Calculated properties

Q: What does PBEsol on r2SCAN geometries give for Rh migration by the interstitial mechanism in Ti in P63/mmc (remark: not checked against measurements; activation energies built on it missed their lab check)?
A: The migration barrier in all three dimensions is 0.33 eV.

Q: What does RPBE//rev-vdW-DF2 give for HCl* on Cl-precovered Al-terminated γ-TiAl(110) (11.0 Cl per nm²) (periodic surface cell of 1.37 square nanometres) (remark: the same calculation in rev-vdW-DF2 missed its lab check on clean surfaces; the surface itself rearranges; the layer rearranges into a lower form than its reference; may include a further rebuilding of the surface; the layer is metastable)?
A: The energy of adsorption (negative = exothermic) is 0.02 eV and the adsorption energy relative to that on the clean surface (positive = destabilized) is 0.05 eV.

Task: estimate the hybrid DFT (HSE06) result for Mg-doped wurtzite ZnS with Mg on 25% of cation sites (fully relaxed, single Zn$_{36}$Mg$_{12}$S$_{48}$ SQS, single domain) (remark: not checked against measurements).
Answer: piezoelectric tensor component d$_{33}$ 3.6 pm/V, piezoelectric tensor component d$_{31}$ -2.0 pm/V, piezoelectric tensor component d$_{15}$ -5.0 pm/V and effective d33,f of a film clamped by its substrate, along c 2.26 pm/V

Task: estimate the ωB97X-D3(BJ) result for the prereaction complex for the ligand exchange In(C$_{2}$H$_{5}$)$_{2}$(CH$_{3}$)(g) + Zn(C$_{2}$H$_{5}$)$_{2}$(g) → In(C$_{2}$H$_{5}$)$_{3}$(g) + Zn(C$_{2}$H$_{5}$)(CH$_{3}$)(g) (singlet spin state).
Answer: molar entropy at 298 K and 1 bar referenced to the isolated reactants -190.4 J/(mol K) and Hirshfeld charge of the first reactant fragment -0.08 e

Q: What does LAK on r2SCAN geometries give for an In atom (bonded to 5 O; to 6 O without the defect; 2.70 Å from the defect) at an O vacancy (charge +2; the missing O was bonded to 4 In; nearest metals In at 2.4 Å, In at 2.4 Å, In at 2.7 Å, In at 2.9 Å and Zn at 3.6 Å) in amorphous In-Zn-O with In:Zn = 2:1 (remark: such values missed their lab check, which had only other elements; a learned potential made the glass)?
A: The quadrupole coupling constant C_Q of ¹¹⁵In is 68 MHz.

Task: estimate the PBEsol ΔSCF on r2SCAN+rVV10 geometries result for a C atom (in C4H10Al; bonded to 3 H and C; one of 2 alike) of reacted AlEt3 (split into C4H11AlO (with OH from the slab, with no bond to the surface) and C2H5 (on Si)) on (100) surface of Si$_{0.5}$Ge$_{0.5}$ with each dimer capped by OH at silicon and H at germanium, the groups alternating sides along the row (surface coverage 0.82 nm⁻²) (remark: its lab check passed, but had no case like this; one random arrangement of the alloy; other products may be lower).
Answer: E$_{B}$(C 1s) (adsorbate-free surface E$_{vac}$ = 0, calibrated to one experimental line) 289.37 eV

Task: estimate the DFT (r2SCAN) result for an In atom (bonded to 6 O; 2.86 Å from the defect) at interstitial H (charge -1; as H on metal; nearest metals In at 1.8 Å, Zn at 1.9 Å, Zn at 2.1 Å, In at 2.9 Å and In at 2.9 Å) in amorphous In-Zn-O with In:Zn = 1:2 (remark: not checked against measurements; a learned potential made the glass; usually not the lowest form at this charge; without the cell's charged background, about 0.2 eV higher per unit of positive charge; with the core hole its sign may differ).
Answer: initial-state ΔBE(In 1s) vs. the In mean in the defect-free film -0.37 eV and In 1s binding energy shift in the initial-state approximation, relative to the same atom without the defect 0.05 eV

Task: estimate the ωB97X-D3(BJ) result for the insertion channel of the gas-phase GeH$_{2}$ + InF$_{3}$ reaction leading to In(GeH$_{2}$F)F$_{2}$.
Answer: 298 K reaction entropy at 1 bar -140.5 J/(mol K) and ΔZPE of reaction 15.3 kJ/mol

Q: What does DFT (r2SCAN) give for an O atom (bonded to 3 In and 1 Ga; 2.85 Å from the defect) at an O vacancy holding one H (charge +1; as H on metal; the missing O was bonded to 2 In and 2 Ga; nearest metals Ga at 1.8 Å, In at 2.2 Å, Ga at 2.3 Å, In at 2.4 Å and Ga at 3.4 Å) in amorphous In-Ga-O with In:Ga = 2:1 (remark: not checked against measurements; a learned potential made the glass; the structure isn't a minimum in HSE06; without the cell's charged background, about 0.2 eV higher per unit of positive charge; with the core hole its sign may differ)?
A: The initial-state ΔBE(O 1s) vs. the O mean in the defect-free film is 0.60 eV and the O 1s binding energy shift in the initial-state approximation, relative to the same atom without the defect is 0.29 eV.

Task: estimate the DFT (r2SCAN) result for vacancy-mediated migration of Hf in RuAl intermetallic in Pm$\bar{3}$m (substitutional on the Al site, paired with an Al vacancy, chemical potentials limited by the elemental phases or spontaneous vacancy formation, competing compounds neglected) (remark: this method missed its lab check; a structure wasn't relaxed in its final electronic state; the vacancy wasn't relaxed in its final electronic state; diffusion in real samples may be far faster).
Answer: Ru-rich activation energy for diffusion via equilibrium vacancies 5.90 eV and Al-rich activation energy for diffusion via equilibrium vacancies 7.33 eV

Task: estimate the PBEsol ΔSCF on r2SCAN+rVV10 geometries result for an S atom (bonded to 4 W of the surface) of reacted COS (split into CO (on W) and S (on W)) on uncovered (110) face of tungsten (surface coverage 0.88 nm⁻²) (remark: its lab check passed, but had no case like this; other products may be lower).
Answer: S 2p3/2 core-level binding energy relative to E$_{F}$ (calibrated against one experimental peak) 162.05 eV

Task: estimate the harmonic transition-state theory on rev-vdW-DF2 result for CH$_{3}$OH* → CH$_{3}$O* + H* on Mo(321) precovered with 6.3 I/nm² (periodic surface cell of 1.11 square nanometres) (remark: this method missed its lab check on clean surfaces' barriers; the layer rearranges into a higher form than its reference, and a lower one may exist; any barrier to entering the layer is left out).
Answer: log₁₀ of the reaction probability per gas-surface collision at 300 °C, without blocking by the layer -0.7

Task: estimate the HSE06 on r2SCAN geometries result for an In atom (bonded to 6 O at 2.03 to 2.60 Å) in amorphous In2O3 (defect-free, quenched sample 5) (remark: such values missed their lab check, which had only other elements; a learned potential made the glass).
Answer: quadrupole coupling constant C_Q of ¹¹⁵In -365 MHz

Q: What does hybrid DFT (HSE06) give for interstitial hydrogen near the interface between Si$_{2}$N$_{2}$O and Si(001) (1.0 Å on the Si side of interface 1, coordinated by 1 Si at charge +1 and by 1 Si at charge -1) (remark: one site in one model; a metastable level; its depth differs with its charge; this method missed its lab check)?
A: The defect level (0/-1) above E$_{V}$ of silicon is 0.85 eV, the trap depth below the Si conduction band, 0/-1 transition is 0.28 eV, the ε(0/-1) − E$_{VBM}$, a-Si$_{2}$N$_{2}$O is 2.35 eV and the trap level (0/-1) below E$_{C}$ of a-Si$_{2}$N$_{2}$O is 2.66 eV.

Q: What does CCSD(T)//ωB97X-D3(BJ) give for the ligand redistribution SiHCl$_{3}$(g) + BBr$_{3}$(g) → SiBrCl$_{3}$(g) + BHBr$_{2}$(g) (remark: not checked against measurements)?
A: The enthalpy change of the reaction at 298 K is -16.0 kJ/mol.

Task: estimate the DFT (r2SCAN) result for an O atom (bonded to 3 Ga; 2.68 Å from the defect) at an O vacancy holding one H (charge +1; as H on metal; the missing O was bonded to 1 In and 2 Ga; nearest metals Ga at 1.6 Å, In at 2.3 Å, Ga at 2.7 Å, Ga at 2.9 Å and Ga at 3.2 Å) in amorphous In-Ga-O with In:Ga = 1:5 (remark: such values missed their lab check; a learned potential made the glass; includes a lasting rearrangement of the glass).
Answer: electric quadrupole coupling constant C_Q of the O-17 nucleus 4.08 MHz and asymmetry parameter of the nuclear quadrupole interaction 0.21

Task: estimate the rev-vdW-DF2 result for CH$_{3}$CH$_{2}$OH* → CH$_{3}$CH$_{2}$O* + H* on Ru(0001) with 3.1 Me-amd per nm² (1.59 nm² cell, Me-amd: N,N'-dimethylacetamidinate).
Answer: O-H bond length in the transition state (breaking bond) 1.38 Å, imaginary frequency of the transition state (magnitude, rigid slab) 1077 cm-1, net Bader charge of the adsorbate at the transition state -0.42 e and ΔZPE‡ (forward) -0.20 eV

Q: What does r2SCAN-D4//ωB97X-D3(BJ) give for gas-phase Rh(Me-amd)(CO)$_{2}$ + CH$_{3}$ -> Rh(CH$_{3}$NC(CH$_{2}$)NCH$_{3}$)(CO)$_{2}$ + CH$_{4}$ (Me-amd: N,N'-dimethylacetamidinate) (remark: the same calculation in ωB97M-V missed its lab check on activation energies)?
A: The enthalpic barrier at 298 K from infinitely separated reactants along the doublet reaction path is 22.5 kJ/mol.

Task: estimate the DFT (r2SCAN) result for an ordered alloy with Sb on 1 of 16 Ge sites in Ge in Fd-3m (neutral Ge15Sb cell of symmetry R3m, in tension along [111], other stresses relaxed).
Answer: strain perpendicular to both the pulling direction and [1$\bar{1}$0] at 1% axial extension -0.3 %, strain perpendicular to both the pulling direction and [1$\bar{1}$0] at 2.5% axial extension -0.6 %, strain perpendicular to both the pulling direction and [1$\bar{1}$0] at 5% axial extension -1.0 %, strain perpendicular to both the pulling direction and [1$\bar{1}$0] at 7.5% axial extension -1.3 %, strain perpendicular to both the pulling direction and [1$\bar{1}$0] at 10% axial extension -1.6 % and strain perpendicular to both the pulling direction and [1$\bar{1}$0] at 12.5% axial extension -1.8 %

Task: estimate the r2SCAN+rVV10 on r2SCAN geometries result for an additional titanium atom in the amorphous Al$_{3}$O$_{3}$N matrix (net charge +3, Fermi energy at midgap, cell average over ground-state sites) (remark: not checked against measurements; a learned potential made the glass; the glass settled further in some cells).
Answer: E$_{sol}$ vs. bulk Ti -0.24 eV and E$_{sol}$ vs. isolated Ti atom -5.12 eV

Q: What does DFT (LDA) give for polar orthorhombic (Pca21) HfO$_{2}$ with Be on 3.12% of the cation sites and compensating vacancies on 1.56% of the O sites ((111) film, biaxial strain ε = -2%, one quasi-random cation arrangement in a Hf$_{31}$BeO$_{63}$ cell) (remark: not checked against measurements)?
A: The ⟨ε^S⟩, static relative permittivity is 20.0, the out-of-plane static dielectric constant at fixed strain is 21.5, the one third of the trace of the optical dielectric tensor is 5.10, the long-axis (a) static dielectric constant, strain-clamped is 17.9, the constant-strain static dielectric constant, b-axis component is 21.6 and the ε$_{33}$^S (static, polar axis c) is 20.3.

Q: What does r2SCAN+rVV10 give for a shorted capacitor of wurtzite Al0.67Sc0.33N (0001) on Al(111) and under Ru(0001) (8 cation planes thick, ordered alloy with zigzag chains of the rarer cation, fcc Al and hcp Ru strained to fit the film, abrupt single-domain model, polarized toward the top interface, at the interface that the polarization points away from) (remark: not checked against measurements; an electrode reconstructed)?
A: The N(film)–Al(electrode) contacts per unit interface area is 10.9 per nm², the shortest contact distance between film N and electrode Al atoms is 1.92 Å, the mean contact distance d(N_film–Al_electrode) is 1.94 Å, the Sc(film)–Al(electrode) contacts per unit interface area is 14.5 per nm², the shortest contact distance between film Sc and electrode Al atoms is 2.97 Å and the mean contact distance d(Sc_film–Al_electrode) is 3.26 Å.

Task: estimate the hybrid DFT (HSE06) result for interstitial H near SiO$_{2}$ on Si-strained Si$_{0.5}$Ge$_{0.5}$(001) (4.0 Å inside the Si$_{0.5}$Ge$_{0.5}$ from interface no. 2, bonded to 2 Si for the +1 charge state, to 1 Si for the -1 charge state) (remark: one site in one model; a metastable level; this method missed its lab check; includes rebonding).
Answer: 1D configuration coordinate offset ΔQ, charge states 0/-1 7.7 amu^½ Å

Q: What does hybrid DFT (HSE06) give for N on O's site near the interface of amorphous HfO2 on amorphous InGa3Zn2O8 (0.6 Å into the amorphous InGa3Zn2O8 from interface 1, at a site bonded to 1 Ga + 1 Hf + 1 Zn) (remark: one site in one model)?
A: The total spin magnetization in charge state +3 is 0.00 μ_B, the length of the shortest bond formed by the N atom, with O, charge state +3 is 1.416 Å and the net atomic charge on the N atom from IAO population analysis, charge state +3 is -0.23 e.